r2SCAN+rVV10 gives the (010) Ba2ErCl7 surface [P21/c] (top layer Cl, then Er, from the bulk band edges) (remark: 4f levels left out) an IP of 7.86 eV. r2SCAN meta-GGA gives the (100) RhSi3P3 surface [P21] (top layer Si, then P, P, Si and Si) a work function φ of 5.01 eV. r2SCAN meta-GGA gives the (10-12) LaScCu2Si2 surface [P-3m1] (top layer Si, then Cu) a surface energy γ of 1.26 J/m^2. r2SCAN+rVV10 with HSE06 band edges gives a missing Cu atom (V_Cu) in Cu2CdGeTe2Se2 [C2] (at the chemical potential limit most favorable to the defect) a formation energy with the Fermi level at midgap of 0.07 eV. r2SCAN with HSE06 band edges gives a Si-on-Ge antisite defect (Si_Ge) in CaGeSiO5 [C2/c] a (0/+1) charge transition level above the VBM of 1.22 eV and a (0/+1) charge transition level below the CBM of 4.50 eV. r2SCAN meta-GGA gives the (104) Fe3CoAl4 surface [P4/mmm] (top layer Fe3CoAl4, then Fe3CoAl4) a surface energy γ of 2.09 J/m^2. r2SCAN meta-GGA gives the (111) NbAu surface [Cmme] (top layer Nb, then Au) an outward relaxation of surface Nb atoms relative to the slab center of -0.30 Å. r2SCAN meta-GGA predicts that the (11-1) yttrium pentaphosphate surface [C2/c] (top layer O, then a half-occupied layer of O, 2 O and PO, from the bulk band edges) has an IP of 9.54 eV. r2SCAN with HSE06 band edges predicts that Cu at an interstitial site (Cu_i) in aragonite (calcium carbonate) (remark: further charges may be stable) has a number of unpaired spins in charge state +2 of 1, a number of unpaired spins in charge state +1 of 0.00 and a number of unpaired spins in charge state -1 of 0.00. HSE06 hybrid DFT gives the (011) surface of CuMoF6 [P-1] (ending in half a plane of Cu over F, from the bulk band edges) an IP of 7.77 eV. r2SCAN with HSE06 band edges predicts that a Ca self-interstitial (Ca_i) in Ca2(Se2O5)(SeO3) [P-1] (remark: further charges may be stable) has a 0–0 transition energy for hole capture starting from charge state 0 of 2.74 eV, a lattice relaxation energy for hole capture by the 0 charge state of 1.31 eV, an average vibrational quantum for hole capture by a center of charge 0 of 47 meV, a classical nonradiative hole-trapping barrier (defect charge 0 before capture) of 0.39 eV, an E_em (radiative h⁺ capture, initial charge 0) of 1.43 eV and an emission FWHM at 300 K for hole capture in charge state 0 of 0.69 eV. r2SCAN with HSE06 band edges predicts that Er at the Bi position (Er_Bi) in Bi6ZnO7(PO4)2 [C2] (Wyckoff position 4c at (0.03, 0.54, 0.74)) has a no-phonon line energy for electron trapping by the defect in charge state +1 of 3.33 eV, a relaxation energy E_rel (electron capture, initial charge +1) of 1.34 eV, a ⟨ħω⟩ (e⁻ capture, initial q = +1) of 46 meV, a lower bound on the HR factor for electron capture at charge +1 of 29.2, a classical ΔE_b for nonradiative electron capture at charge +1 of 0.74 eV and an emission peak energy for radiative electron capture in charge state +1 of 1.99 eV. r2SCAN+rVV10 predicts that a neutral Bi vacancy in telluronevskite (Bi3TeSe2) [P-3m1] (site 2d at 1/3 2/3 0.29, Bi-rich) has a formation enthalpy of 1.05 eV. r2SCAN meta-GGA gives the (0001) surface of Fe6Ge2Si [P-62m] (ending in Fe3Si over Fe3Ge2) a work function φ of 3.85 eV. r2SCAN meta-GGA predicts that a neutral Lu vacancy in BaLu2O4 [Pnma] (site 4c at 0.07 0.25 0.39, Lu-rich) has a formation enthalpy of 12.71 eV. PBE0 predicts that a pair made of Zn at the Al position and Ge at the Al position (Zn_Al–Ge_Al) in wurtzite aluminum nitride [P63mc] has a (0/+1) charge transition level above the VBM of 0.78 eV and a (-2/0) charge transition level above the VBM of 5.57 eV.